Relaxed structures from a DFT study of the reaction SnH3* → SnH2* + H* (decomposition of an adsorbed fragment; the group's H moves to a surface Ge atom that is bonded to its site, and its Sn atom bonds to a surface Ge atom that is bonded to its site) at neighbouring atoms of two dimers in one row (Ge-SnH3 and Ge-H) on otherwise clean Ge(001)-2×1

They can include metastable forms and reference structures, such as a clean host or a free molecule. Learned potentials proposed many of the starting structures, and made any amorphous part.

A slab (Ge112H36Sn), relaxed in r2SCAN+rVV10 with the first 64 atoms held:
149
Lattice="16.001 0 0 0 16.001 0 0 0 25" pbc="T T F"
H 2 0.829 6
H 6 0.829 6
H 10.001 0.829 6
H 14.001 0.829 6
H 2 3.171 6
H 6 3.171 6
H 10.001 3.171 6
H 14.001 3.171 6
H 2 4.829 6
H 6 4.829 6
H 10.001 4.829 6
H 14.001 4.829 6
H 2 7.171 6
H 6 7.171 6
H 10.001 7.171 6
H 14.001 7.171 6
H 2 8.83 6
H 6 8.83 6
H 10.001 8.83 6
H 14.001 8.83 6
H 2 11.172 6
H 6 11.172 6
H 10.001 11.172 6
H 14.001 11.172 6
H 2 12.83 6
H 6 12.83 6
H 10.001 12.83 6
H 14.001 12.83 6
H 2 15.172 6
H 6 15.172 6
H 10.001 15.172 6
H 14.001 15.172 6
Ge 2 2 7
Ge 6 2 7
Ge 10.001 2 7
Ge 14.001 2 7
Ge 2 6 7
Ge 6 6 7
Ge 10.001 6 7
Ge 14.001 6 7
Ge 2 10.001 7
Ge 6 10.001 7
Ge 10.001 10.001 7
Ge 14.001 10.001 7
Ge 2 14.001 7
Ge 6 14.001 7
Ge 10.001 14.001 7
Ge 14.001 14.001 7
Ge 0 2 8.414
Ge 4 2 8.414
Ge 8.001 2 8.414
Ge 12.001 2 8.414
Ge 0 6 8.414
Ge 4 6 8.414
Ge 8.001 6 8.414
Ge 12.001 6 8.414
Ge 0 10.001 8.414
Ge 4 10.001 8.414
Ge 8.001 10.001 8.414
Ge 12.001 10.001 8.414
Ge 0 14.001 8.414
Ge 4 14.001 8.414
Ge 8.001 14.001 8.414
Ge 12.001 14.001 8.414
Ge 4.055 0.002 9.818
Ge 7.981 -0.001 9.822
Ge 12.062 0 9.822
Ge 15.987 0.002 9.822
Ge 4.015 4.001 9.829
Ge 7.942 4 9.83
Ge 12.011 3.995 9.826
Ge 15.935 4.001 9.825
Ge 4.063 7.998 9.821
Ge 7.99 8.005 9.833
Ge 12.061 8.002 9.824
Ge 15.991 8 9.825
Ge 4.013 12 9.824
Ge 7.942 12 9.821
Ge 12.024 12.002 9.817
Ge 15.94 12 9.823
Ge 2.028 0.003 11.144
Ge 10.027 0.008 11.14
Ge 1.966 4.004 11.146
Ge 2.035 7.999 11.146
Ge 1.969 11.998 11.147
Ge 9.983 11.985 11.13
Ge 9.973 4.008 11.155
Ge 10.041 7.989 11.16
Ge 6.018 0.015 11.318
Ge 14.031 0.009 11.324
Ge 5.973 4.015 11.337
Ge 13.966 4.005 11.33
Ge 6.023 7.988 11.328
Ge 14.031 7.99 11.323
Ge 5.974 11.991 11.324
Ge 13.973 11.995 11.329
Ge 1.995 2.002 12.535
Ge 10.002 1.994 12.543
Ge 1.997 6.001 12.541
Ge 9.972 5.993 12.549
Ge 1.998 9.999 12.539
Ge 9.978 10.012 12.531
Ge 1.995 14.002 12.529
Ge 9.996 13.99 12.499
Ge 5.989 2.008 12.788
Ge 13.995 2.005 12.791
Ge 6.017 6.005 12.817
Ge 13.973 5.999 12.799
Ge 5.981 9.991 12.782
Ge 13.996 9.987 12.782
Ge 5.958 14.009 12.758
Ge 14.012 14.007 12.774
Ge 3.905 1.878 14.13
Ge 11.91 1.89 14.138
Ge 0.08 2.133 14.13
Ge 8.069 2.177 14.134
Ge 0.071 5.867 14.124
Ge 8.119 5.951 14.131
Ge 3.915 6.136 14.134
Ge 11.885 6.149 14.141
Ge 11.911 9.792 14.12
Ge 3.909 9.862 14.14
Ge 8.084 9.926 14.07
Ge 0.079 10.122 14.124
Ge 0.086 13.873 14.126
Ge 8.057 14.005 14.056
Ge 3.898 14.133 14.132
Ge 11.915 14.156 14.088
Ge 0.981 0.004 14.914
Ge 9.009 0.077 14.931
Ge 3.009 4.01 14.918
Ge 10.984 4.02 14.906
Ge 0.975 7.992 14.914
Ge 3.011 11.994 14.914
Ge 11.196 11.975 14.882
Ge 8.723 11.976 15.256
Ge 8.776 7.971 15.385
Ge 3.373 0.006 15.745
Ge 11.401 0.001 15.74
Ge 0.615 4.003 15.743
Ge 8.605 4.052 15.72
Ge 0.616 11.996 15.736
Ge 3.362 7.996 15.755
Ge 11.335 7.987 15.798
H 8.396 12.021 16.758
H 6.297 9.469 17.465
Sn 7.353 8.117 17.581
H 6.392 6.711 17.779
H 8.307 8.321 18.989

A slab (Ge112H36Sn), relaxed in r2SCAN+rVV10 with the first 64 atoms held:
149
Lattice="16.001 0 0 0 16.001 0 0 0 25" pbc="T T F"
H 2 0.829 6
H 6 0.829 6
H 10.001 0.829 6
H 14.001 0.829 6
H 2 3.171 6
H 6 3.171 6
H 10.001 3.171 6
H 14.001 3.171 6
H 2 4.829 6
H 6 4.829 6
H 10.001 4.829 6
H 14.001 4.829 6
H 2 7.171 6
H 6 7.171 6
H 10.001 7.171 6
H 14.001 7.171 6
H 2 8.83 6
H 6 8.83 6
H 10.001 8.83 6
H 14.001 8.83 6
H 2 11.172 6
H 6 11.172 6
H 10.001 11.172 6
H 14.001 11.172 6
H 2 12.83 6
H 6 12.83 6
H 10.001 12.83 6
H 14.001 12.83 6
H 2 15.172 6
H 6 15.172 6
H 10.001 15.172 6
H 14.001 15.172 6
Ge 2 2 7
Ge 6 2 7
Ge 10.001 2 7
Ge 14.001 2 7
Ge 2 6 7
Ge 6 6 7
Ge 10.001 6 7
Ge 14.001 6 7
Ge 2 10.001 7
Ge 6 10.001 7
Ge 10.001 10.001 7
Ge 14.001 10.001 7
Ge 2 14.001 7
Ge 6 14.001 7
Ge 10.001 14.001 7
Ge 14.001 14.001 7
Ge 0 2 8.414
Ge 4 2 8.414
Ge 8.001 2 8.414
Ge 12.001 2 8.414
Ge 0 6 8.414
Ge 4 6 8.414
Ge 8.001 6 8.414
Ge 12.001 6 8.414
Ge 0 10.001 8.414
Ge 4 10.001 8.414
Ge 8.001 10.001 8.414
Ge 12.001 10.001 8.414
Ge 0 14.001 8.414
Ge 4 14.001 8.414
Ge 8.001 14.001 8.414
Ge 12.001 14.001 8.414
Ge 4.055 0.003 9.818
Ge 7.982 -0.001 9.822
Ge 12.062 0 9.822
Ge 15.987 0.002 9.821
Ge 4.015 4.001 9.828
Ge 7.942 4 9.829
Ge 12.01 3.995 9.826
Ge 15.935 4.001 9.825
Ge 4.063 7.998 9.821
Ge 7.991 8.004 9.832
Ge 12.061 8.002 9.824
Ge 15.99 7.999 9.825
Ge 4.013 12 9.824
Ge 7.943 12 9.821
Ge 12.024 12.002 9.817
Ge 15.94 12 9.823
Ge 2.028 0.003 11.144
Ge 10.028 0.006 11.141
Ge 1.965 4.004 11.144
Ge 2.035 8 11.146
Ge 1.969 11.998 11.147
Ge 9.984 11.983 11.131
Ge 9.973 4.006 11.155
Ge 10.04 7.989 11.159
Ge 6.019 0.014 11.318
Ge 14.031 0.009 11.324
Ge 5.973 4.015 11.336
Ge 13.965 4.006 11.33
Ge 6.023 7.989 11.328
Ge 14.031 7.99 11.323
Ge 5.975 11.992 11.325
Ge 13.973 11.995 11.328
Ge 1.995 2.003 12.533
Ge 10.002 1.992 12.545
Ge 1.996 6.001 12.541
Ge 9.973 5.992 12.548
Ge 1.998 10 12.539
Ge 9.979 10.01 12.532
Ge 1.996 14.002 12.529
Ge 9.998 13.988 12.5
Ge 5.989 2.008 12.788
Ge 13.996 2.005 12.791
Ge 6.019 6.006 12.816
Ge 13.973 6 12.8
Ge 5.982 9.991 12.782
Ge 13.996 9.987 12.783
Ge 5.959 14.009 12.759
Ge 14.012 14.007 12.774
Ge 3.905 1.879 14.128
Ge 11.911 1.892 14.139
Ge 0.081 2.132 14.128
Ge 8.067 2.18 14.136
Ge 0.07 5.867 14.124
Ge 8.121 5.953 14.13
Ge 3.916 6.136 14.133
Ge 11.884 6.152 14.142
Ge 11.91 9.796 14.12
Ge 3.909 9.864 14.14
Ge 8.085 9.929 14.072
Ge 0.079 10.121 14.123
Ge 0.086 13.872 14.126
Ge 8.058 14.007 14.056
Ge 3.899 14.132 14.132
Ge 11.916 14.159 14.089
Ge 0.982 0.003 14.912
Ge 9.009 0.081 14.932
Ge 3.008 4.011 14.917
Ge 10.986 4.022 14.906
Ge 0.974 7.991 14.914
Ge 3.011 11.995 14.917
Ge 11.199 11.979 14.885
Ge 8.726 11.979 15.258
Ge 8.778 7.972 15.384
Ge 3.373 0.007 15.743
Ge 11.402 0.003 15.74
Ge 0.616 4.002 15.742
Ge 8.607 4.055 15.72
Ge 0.614 11.995 15.736
Ge 3.361 7.996 15.752
Ge 11.337 7.99 15.799
H 8.399 12.023 16.76
H 6.303 9.443 17.493
Sn 7.355 8.087 17.581
H 6.39 6.681 17.754
H 8.317 8.261 18.989

A slab (Ge112H38Sn), relaxed in r2SCAN+rVV10 with the first 64 atoms held:
151
Lattice="16.001 0 0 0 16.001 0 0 0 25" pbc="T T F"
H 2 0.829 6
H 6 0.829 6
H 10.001 0.829 6
H 14.001 0.829 6
H 2 3.171 6
H 6 3.171 6
H 10.001 3.171 6
H 14.001 3.171 6
H 2 4.829 6
H 6 4.829 6
H 10.001 4.829 6
H 14.001 4.829 6
H 2 7.171 6
H 6 7.171 6
H 10.001 7.171 6
H 14.001 7.171 6
H 2 8.83 6
H 6 8.83 6
H 10.001 8.83 6
H 14.001 8.83 6
H 2 11.172 6
H 6 11.172 6
H 10.001 11.172 6
H 14.001 11.172 6
H 2 12.83 6
H 6 12.83 6
H 10.001 12.83 6
H 14.001 12.83 6
H 2 15.172 6
H 6 15.172 6
H 10.001 15.172 6
H 14.001 15.172 6
Ge 2 2 7
Ge 6 2 7
Ge 10.001 2 7
Ge 14.001 2 7
Ge 2 6 7
Ge 6 6 7
Ge 10.001 6 7
Ge 14.001 6 7
Ge 2 10.001 7
Ge 6 10.001 7
Ge 10.001 10.001 7
Ge 14.001 10.001 7
Ge 2 14.001 7
Ge 6 14.001 7
Ge 10.001 14.001 7
Ge 14.001 14.001 7
Ge 0 2 8.414
Ge 4 2 8.414
Ge 8.001 2 8.414
Ge 12.001 2 8.414
Ge 0 6 8.414
Ge 4 6 8.414
Ge 8.001 6 8.414
Ge 12.001 6 8.414
Ge 0 10.001 8.414
Ge 4 10.001 8.414
Ge 8.001 10.001 8.414
Ge 12.001 10.001 8.414
Ge 0 14.001 8.414
Ge 4 14.001 8.414
Ge 8.001 14.001 8.414
Ge 12.001 14.001 8.414
Ge 4.058 0.001 9.821
Ge 7.987 0.004 9.822
Ge 12.058 0.001 9.826
Ge 15.981 0 9.829
Ge 4.019 4 9.828
Ge 7.943 3.999 9.825
Ge 12.016 3.996 9.821
Ge 15.942 4 9.822
Ge 4.06 7.999 9.823
Ge 7.98 7.999 9.818
Ge 12.049 8 9.821
Ge 15.985 8.001 9.827
Ge 4.016 12 9.827
Ge 7.953 12.001 9.823
Ge 12.022 12.003 9.819
Ge 15.94 12.001 9.824
Ge 2.029 0 11.145
Ge 10.025 0 11.149
Ge 1.971 4.001 11.145
Ge 9.977 4 11.145
Ge 2.03 8 11.147
Ge 10.016 8.004 11.139
Ge 1.969 12 11.147
Ge 9.987 12 11.141
Ge 6.027 0.007 11.322
Ge 5.978 4.007 11.336
Ge 13.973 3.995 11.324
Ge 6.025 7.993 11.327
Ge 14.017 8.006 11.323
Ge 5.983 11.995 11.322
Ge 13.973 12.006 11.331
Ge 14.022 15.993 11.338
Ge 2 2.001 12.534
Ge 10.003 2.002 12.546
Ge 2 5.999 12.537
Ge 9.968 5.999 12.507
Ge 1.997 10 12.539
Ge 10.003 10.001 12.502
Ge 1.999 14.002 12.535
Ge 10.035 14.004 12.513
Ge 5.997 2.002 12.793
Ge 14.004 1.999 12.792
Ge 6.015 6.002 12.806
Ge 14.013 6 12.774
Ge 5.997 9.998 12.783
Ge 13.998 10 12.788
Ge 5.985 14.003 12.77
Ge 13.982 13.999 12.809
Ge 3.911 1.874 14.131
Ge 11.923 1.854 14.146
Ge 0.089 2.127 14.13
Ge 8.08 2.15 14.144
Ge 0.088 5.869 14.133
Ge 8.127 5.916 14.109
Ge 11.9 6.024 14.066
Ge 3.918 6.134 14.13
Ge 3.915 9.868 14.131
Ge 8.12 9.99 14.052
Ge 11.876 10.001 14.068
Ge 0.082 10.129 14.133
Ge 0.082 13.868 14.127
Ge 8.095 13.978 14.063
Ge 3.912 14.132 14.131
Ge 11.874 14.089 14.123
Ge 9.04 0.051 14.936
Ge 10.958 3.949 14.935
Ge 3.014 4.006 14.918
Ge 0.984 8.001 14.923
Ge 3.018 11.999 14.916
Ge 0.985 15.995 14.914
Ge 8.695 7.975 15.335
Ge 11.198 8.007 15.333
Ge 8.782 11.986 15.321
Ge 11.275 12.024 15.312
Ge 3.376 0.002 15.745
Ge 0.62 3.996 15.746
Ge 8.577 4.038 15.734
Ge 3.378 8.001 15.748
Ge 0.626 12.002 15.743
Ge 11.422 15.971 15.74
H 11.767 7.984 16.763
H 8.217 12.006 16.752
H 11.772 11.985 16.768
Sn 7.694 8.029 17.748
H 6.681 9.4 17.916
H 6.768 6.616 18.023
H 8.932 8.12 18.925

A slab (Ge112H36Sn), relaxed in r2SCAN+rVV10 with the first 64 atoms held:
149
Lattice="16.001 0 0 0 16.001 0 0 0 25" pbc="T T F"
H 2 0.829 6
H 6 0.829 6
H 10.001 0.829 6
H 14.001 0.829 6
H 2 3.171 6
H 6 3.171 6
H 10.001 3.171 6
H 14.001 3.171 6
H 2 4.829 6
H 6 4.829 6
H 10.001 4.829 6
H 14.001 4.829 6
H 2 7.171 6
H 6 7.171 6
H 10.001 7.171 6
H 14.001 7.171 6
H 2 8.83 6
H 6 8.83 6
H 10.001 8.83 6
H 14.001 8.83 6
H 2 11.172 6
H 6 11.172 6
H 10.001 11.172 6
H 14.001 11.172 6
H 2 12.83 6
H 6 12.83 6
H 10.001 12.83 6
H 14.001 12.83 6
H 2 15.172 6
H 6 15.172 6
H 10.001 15.172 6
H 14.001 15.172 6
Ge 2 2 7
Ge 6 2 7
Ge 10.001 2 7
Ge 14.001 2 7
Ge 2 6 7
Ge 6 6 7
Ge 10.001 6 7
Ge 14.001 6 7
Ge 2 10.001 7
Ge 6 10.001 7
Ge 10.001 10.001 7
Ge 14.001 10.001 7
Ge 2 14.001 7
Ge 6 14.001 7
Ge 10.001 14.001 7
Ge 14.001 14.001 7
Ge 0 2 8.414
Ge 4 2 8.414
Ge 8.001 2 8.414
Ge 12.001 2 8.414
Ge 0 6 8.414
Ge 4 6 8.414
Ge 8.001 6 8.414
Ge 12.001 6 8.414
Ge 0 10.001 8.414
Ge 4 10.001 8.414
Ge 8.001 10.001 8.414
Ge 12.001 10.001 8.414
Ge 0 14.001 8.414
Ge 4 14.001 8.414
Ge 8.001 14.001 8.414
Ge 12.001 14.001 8.414
Ge 4.054 0.003 9.818
Ge 7.981 -0.001 9.821
Ge 12.062 -0.001 9.822
Ge 15.987 0.002 9.821
Ge 4.015 4.001 9.829
Ge 7.942 4 9.83
Ge 12.013 3.996 9.825
Ge 15.936 4.001 9.825
Ge 4.063 7.999 9.821
Ge 7.991 8.004 9.833
Ge 12.062 8.002 9.824
Ge 15.991 7.999 9.825
Ge 4.012 11.999 9.824
Ge 7.943 12 9.821
Ge 12.024 12.002 9.818
Ge 15.94 12 9.823
Ge 2.028 0.002 11.144
Ge 10.027 0.006 11.14
Ge 1.966 4.003 11.146
Ge 2.035 7.998 11.146
Ge 1.968 11.996 11.147
Ge 9.983 11.986 11.132
Ge 9.975 4.003 11.153
Ge 10.041 7.988 11.16
Ge 6.018 0.015 11.317
Ge 14.03 0.009 11.324
Ge 5.973 4.014 11.337
Ge 13.966 4.005 11.331
Ge 6.023 7.989 11.327
Ge 14.032 7.991 11.323
Ge 5.975 11.992 11.325
Ge 13.972 11.996 11.329
Ge 1.994 2.001 12.536
Ge 9.999 1.992 12.541
Ge 1.997 6.001 12.541
Ge 9.972 5.988 12.545
Ge 1.996 9.997 12.54
Ge 9.975 10.01 12.532
Ge 1.994 14.001 12.529
Ge 9.996 13.991 12.503
Ge 5.988 2.007 12.789
Ge 13.994 2.005 12.791
Ge 6.017 6.005 12.816
Ge 13.975 6.002 12.799
Ge 5.98 9.99 12.782
Ge 13.996 9.988 12.783
Ge 5.958 14.01 12.758
Ge 14.012 14.008 12.775
Ge 3.905 1.878 14.131
Ge 11.907 1.895 14.134
Ge 0.079 2.136 14.131
Ge 8.069 2.173 14.132
Ge 0.073 5.871 14.124
Ge 8.121 5.946 14.127
Ge 3.916 6.135 14.134
Ge 11.886 6.154 14.142
Ge 11.908 9.801 14.118
Ge 3.908 9.863 14.139
Ge 8.082 9.927 14.075
Ge 0.078 10.126 14.127
Ge 0.087 13.876 14.126
Ge 8.054 14.005 14.059
Ge 3.897 14.134 14.131
Ge 11.916 14.162 14.091
Ge 0.98 0.008 14.916
Ge 9.006 0.075 14.936
Ge 3.01 4.01 14.92
Ge 10.983 4.027 14.903
Ge 0.974 7.996 14.918
Ge 3.012 11.995 14.914
Ge 11.193 11.982 14.882
Ge 8.722 11.978 15.26
Ge 8.775 7.966 15.381
Ge 3.372 0.007 15.745
Ge 11.4 0.007 15.742
Ge 0.617 4.006 15.743
Ge 8.605 4.049 15.719
Ge 0.619 12 15.738
Ge 3.364 7.996 15.754
Ge 11.334 7.992 15.795
H 8.4 12.025 16.763
Sn 7.386 8.037 17.602
H 6.398 9.442 17.624
H 6.358 6.669 17.713
H 8.388 8.075 18.992

A slab (Ge112H36Sn), relaxed in r2SCAN+rVV10 with the first 64 atoms held:
149
Lattice="16.001 0 0 0 16.001 0 0 0 25" pbc="T T F"
H 2 0.829 6
H 6 0.829 6
H 10.001 0.829 6
H 14.001 0.829 6
H 2 3.171 6
H 6 3.171 6
H 10.001 3.171 6
H 14.001 3.171 6
H 2 4.829 6
H 6 4.829 6
H 10.001 4.829 6
H 14.001 4.829 6
H 2 7.171 6
H 6 7.171 6
H 10.001 7.171 6
H 14.001 7.171 6
H 2 8.83 6
H 6 8.83 6
H 10.001 8.83 6
H 14.001 8.83 6
H 2 11.172 6
H 6 11.172 6
H 10.001 11.172 6
H 14.001 11.172 6
H 2 12.83 6
H 6 12.83 6
H 10.001 12.83 6
H 14.001 12.83 6
H 2 15.172 6
H 6 15.172 6
H 10.001 15.172 6
H 14.001 15.172 6
Ge 2 2 7
Ge 6 2 7
Ge 10.001 2 7
Ge 14.001 2 7
Ge 2 6 7
Ge 6 6 7
Ge 10.001 6 7
Ge 14.001 6 7
Ge 2 10.001 7
Ge 6 10.001 7
Ge 10.001 10.001 7
Ge 14.001 10.001 7
Ge 2 14.001 7
Ge 6 14.001 7
Ge 10.001 14.001 7
Ge 14.001 14.001 7
Ge 0 2 8.414
Ge 4 2 8.414
Ge 8.001 2 8.414
Ge 12.001 2 8.414
Ge 0 6 8.414
Ge 4 6 8.414
Ge 8.001 6 8.414
Ge 12.001 6 8.414
Ge 0 10.001 8.414
Ge 4 10.001 8.414
Ge 8.001 10.001 8.414
Ge 12.001 10.001 8.414
Ge 0 14.001 8.414
Ge 4 14.001 8.414
Ge 8.001 14.001 8.414
Ge 12.001 14.001 8.414
Ge 4.057 0.002 9.82
Ge 7.985 0.002 9.821
Ge 12.056 0 9.826
Ge 15.982 0 9.827
Ge 4.018 4 9.826
Ge 7.942 4 9.825
Ge 12.015 3.996 9.821
Ge 15.943 4 9.821
Ge 4.061 7.999 9.822
Ge 7.982 8 9.823
Ge 12.049 8.001 9.824
Ge 15.986 8.001 9.826
Ge 4.016 12.001 9.825
Ge 7.955 11.999 9.827
Ge 12.022 12.001 9.822
Ge 15.94 12.002 9.824
Ge 2.029 0.001 11.144
Ge 1.971 4.001 11.144
Ge 9.977 3.996 11.144
Ge 2.031 8.001 11.145
Ge 1.97 12.001 11.145
Ge 10.023 15.997 11.149
Ge 10.021 7.998 11.151
Ge 9.992 11.992 11.153
Ge 6.024 0.01 11.319
Ge 5.975 4.006 11.333
Ge 13.974 3.995 11.321
Ge 6.023 7.993 11.327
Ge 14.02 8.005 11.323
Ge 5.981 11.999 11.322
Ge 13.975 12.009 11.331
Ge 14.023 15.998 11.334
Ge 2 2.001 12.534
Ge 9.999 1.997 12.54
Ge 2.001 6 12.535
Ge 9.96 5.994 12.517
Ge 2 10.001 12.537
Ge 9.98 9.993 12.53
Ge 1.999 14.002 12.533
Ge 10.026 13.996 12.522
Ge 5.998 2.002 12.791
Ge 14.002 2.002 12.79
Ge 6.012 5.998 12.803
Ge 14.015 5.999 12.772
Ge 5.987 10 12.78
Ge 14.005 10 12.786
Ge 5.982 14.008 12.768
Ge 13.986 14.005 12.805
Ge 3.912 1.875 14.128
Ge 11.916 1.869 14.133
Ge 0.087 2.129 14.128
Ge 8.079 2.153 14.139
Ge 0.088 5.869 14.13
Ge 8.114 5.908 14.112
Ge 11.91 6.045 14.076
Ge 3.918 6.132 14.128
Ge 3.913 9.871 14.131
Ge 8.089 9.989 14.073
Ge 11.898 10.006 14.084
Ge 0.086 10.131 14.13
Ge 0.083 13.872 14.125
Ge 8.083 13.981 14.072
Ge 3.911 14.135 14.129
Ge 11.886 14.109 14.123
Ge 9.037 0.055 14.933
Ge 3.014 4.005 14.916
Ge 10.966 3.969 14.924
Ge 0.985 8 14.917
Ge 3.016 12.003 14.915
Ge 0.986 15.999 14.913
Ge 8.677 7.969 15.332
Ge 8.78 11.987 15.322
Ge 11.291 12.036 15.317
Ge 11.207 8.016 15.377
Ge 3.377 0.005 15.743
Ge 0.622 3.998 15.744
Ge 8.585 4.036 15.736
Ge 3.378 8 15.744
Ge 0.623 12.004 15.741
Ge 11.42 15.992 15.732
H 8.215 12.013 16.753
Sn 7.614 8.023 17.722
H 6.609 9.404 17.853
H 6.655 6.625 17.96
H 8.804 8.094 18.949

A slab (Ge112H38Sn), relaxed in r2SCAN+rVV10 with the first 64 atoms held:
151
Lattice="16.001 0 0 0 16.001 0 0 0 25" pbc="T T F"
H 2 0.829 6
H 6 0.829 6
H 10.001 0.829 6
H 14.001 0.829 6
H 2 3.171 6
H 6 3.171 6
H 10.001 3.171 6
H 14.001 3.171 6
H 2 4.829 6
H 6 4.829 6
H 10.001 4.829 6
H 14.001 4.829 6
H 2 7.171 6
H 6 7.171 6
H 10.001 7.171 6
H 14.001 7.171 6
H 2 8.83 6
H 6 8.83 6
H 10.001 8.83 6
H 14.001 8.83 6
H 2 11.172 6
H 6 11.172 6
H 10.001 11.172 6
H 14.001 11.172 6
H 2 12.83 6
H 6 12.83 6
H 10.001 12.83 6
H 14.001 12.83 6
H 2 15.172 6
H 6 15.172 6
H 10.001 15.172 6
H 14.001 15.172 6
Ge 2 2 7
Ge 6 2 7
Ge 10.001 2 7
Ge 14.001 2 7
Ge 2 6 7
Ge 6 6 7
Ge 10.001 6 7
Ge 14.001 6 7
Ge 2 10.001 7
Ge 6 10.001 7
Ge 10.001 10.001 7
Ge 14.001 10.001 7
Ge 2 14.001 7
Ge 6 14.001 7
Ge 10.001 14.001 7
Ge 14.001 14.001 7
Ge 0 2 8.414
Ge 4 2 8.414
Ge 8.001 2 8.414
Ge 12.001 2 8.414
Ge 0 6 8.414
Ge 4 6 8.414
Ge 8.001 6 8.414
Ge 12.001 6 8.414
Ge 0 10.001 8.414
Ge 4 10.001 8.414
Ge 8.001 10.001 8.414
Ge 12.001 10.001 8.414
Ge 0 14.001 8.414
Ge 4 14.001 8.414
Ge 8.001 14.001 8.414
Ge 12.001 14.001 8.414
Ge 4.06 0.001 9.822
Ge 7.987 0.004 9.822
Ge 12.061 0.001 9.825
Ge 15.982 0 9.828
Ge 4.012 3.996 9.819
Ge 7.956 4.003 9.835
Ge 12 4.001 9.833
Ge 15.948 3.995 9.813
Ge 4.061 7.999 9.821
Ge 7.975 8 9.819
Ge 12.055 8.001 9.823
Ge 15.986 8.001 9.824
Ge 4.01 12.005 9.818
Ge 7.968 11.996 9.833
Ge 12.008 11.998 9.829
Ge 15.949 12.006 9.815
Ge 2.03 0 11.143
Ge 10.027 -0.001 11.146
Ge 1.97 4 11.143
Ge 2.031 8.003 11.143
Ge 10.017 8.003 11.134
Ge 1.971 12.003 11.146
Ge 9.974 4.041 11.201
Ge 9.987 11.959 11.195
Ge 6.029 0.006 11.324
Ge 5.969 3.99 11.312
Ge 13.982 3.979 11.299
Ge 6.022 7.994 11.329
Ge 14.024 8.006 11.322
Ge 5.975 12.01 11.298
Ge 13.985 12.024 11.304
Ge 14.024 15.993 11.339
Ge 2.001 2 12.532
Ge 10.001 2.001 12.549
Ge 2.003 6.001 12.531
Ge 2.004 10.002 12.535
Ge 2.002 14.004 12.535
Ge 10.038 14.001 12.516
Ge 9.965 6.064 12.584
Ge 10.002 9.934 12.577
Ge 14.032 5.971 12.739
Ge 14.024 10.032 12.748
Ge 5.997 2.001 12.79
Ge 14.007 2 12.789
Ge 5.999 5.971 12.772
Ge 5.984 10.027 12.751
Ge 5.986 14.001 12.77
Ge 13.985 13.999 12.807
Ge 11.926 1.85 14.144
Ge 3.912 1.873 14.129
Ge 0.091 2.126 14.129
Ge 8.08 2.144 14.144
Ge 0.087 5.865 14.12
Ge 8.065 5.915 14.127
Ge 11.958 6.02 14.061
Ge 3.921 6.128 14.116
Ge 3.922 9.873 14.122
Ge 8.064 9.994 14.069
Ge 11.945 10.006 14.065
Ge 0.085 10.133 14.119
Ge 0.084 13.867 14.127
Ge 8.098 13.974 14.066
Ge 3.914 14.131 14.131
Ge 11.878 14.088 14.125
Ge 9.041 0.046 14.942
Ge 10.976 3.949 14.943
Ge 3.014 4.004 14.911
Ge 0.974 7.999 14.903
Ge 3.019 11.998 14.916
Ge 0.987 15.994 14.916
Ge 8.786 11.982 15.327
Ge 11.288 12.017 15.314
Ge 7.963 7.978 15.446
Ge 11.993 8.012 15.48
Ge 3.38 0.002 15.744
Ge 0.623 4 15.74
Ge 8.587 4.031 15.732
Ge 3.377 7.998 15.731
Ge 0.627 11.997 15.739
Ge 11.428 15.969 15.747
H 6.613 8.01 16.194
H 13.355 7.982 16.204
H 8.228 12.014 16.76
H 11.778 11.984 16.773
Sn 9.963 8.029 17.115
H 9.99 9.462 18.061
H 10.005 6.677 18.169
